Calculated properties

- SnVS3Se in No. 156, under 6 GPa pressure: PBE+D3(BJ) net magnetization 0.08 Bohr magnetons per atom